With r²SCAN+rVV10, we obtain for La6AuS5 [C2/m] a R(450 nm) of 15 %, a R(550 nm) of 35 %, a R(633 nm) of 57 % and a R(650 nm) of 60 %.
With r²SCAN, we obtain for NbMo6Cr [Amm2] a stiffness coefficient c44 of 92.8 GPa, a stiffness coefficient c55 of 90.6 GPa and a stiffness coefficient c66 of 159 GPa.